* ordered MgIn$_{1.5}$Ga$_{0.5}$O$_{4}$ (space group R$\bar{3}$m): PBE CBM effective mass 0.25 m0
* Pt$_{2}$Al$_{3}$ (space group P$\bar{3}$m1), neutral V$_{\mathrm{Al}}$ defect (6-fold site), 45-atom cell, Al-rich: PBE (remark: doubtful) formation energy 2.09 eV
* MnTiAsSb (11$\bar{2}$0) (space group P3m1), 5.6 Å film: PBEsol vacuum work function 4.22 eV
* indium arsenide, Se$_{\mathrm{As}}$ defect, 1 in 16: PBE+D3(BJ) (remark: doubtful: it includes the strain energy of another functional's geometry) substitution energy E$_{sub}$ -0.05 eV
* SrTe$_{2}$ (001) (space group Pa$\bar{3}$), 7.9 Å film: PBE mean nearest-neighbour distance 2.956 Å, extent of the slab's atomic coordinates along the surface normal 5.790 Å, shortest interatomic distance 2.790 Å
* Pd$_{2}$InAs (100) (space group Pmn2$_{1}$), 7.1 Å film: PBEsol (remark: doubtful: it includes the strain energy of another functional's geometry) E$_{surf}$ 1.26 J m-2
* GaAlNP (space group P2221): PBE G$_{H}$ 64.19 GPa, modulus of elasticity (Hill average) 161.6 GPa, maximum zone-centre vibrational frequency of the computational cell 534.8 cm^-1, Voigt-Reuss-Hill Poisson ratio ν$_{VRH}$ 0.259, empirical Vickers hardness estimate 9.693 GPa, polycrystalline P-wave velocity 7.216 km s⁻¹
* rock-salt silver bromide (space group Fm$\bar{3}$m), neutral V$_{\mathrm{Br}}$ defect, 32-atom cell: PBEsol mean radial shift ⟨Δr⟩ of the defect's first neighbours (negative if inward) -0.843 Å, maximum host-atom displacement Δr$_{max}$ 0.843 Å
* SrCu2Sb2 (space group P4/nmm), neutral Cu vacancy (5-fold site), 30-atom cell, from the pure elements: PBE formation energy 0.25 eV
* awaruite (Ni$_{3}$Fe), (111) facet, 4.1 Å film: PBE maximum spin magnetic moment on a single atom 2.911 μB
* α-cristobalite SiO2 (space group P41212), (001) surface, 5.3 Å film: PW91 E$_{vac}$ − E$_{VBM}$ 7.84 eV; vs observed: SiO2 (amorphous): ionisation energy 9.4 eV
* ordered Ge$_{0.875}$Sn$_{0.125}$ (space group P3m1), neutral V$_{\mathrm{Ge}}$ defect (site 3 of 7), 32-atom cell, Ge-rich: PBEsol (remark: doubtful) formation energy 1.40 eV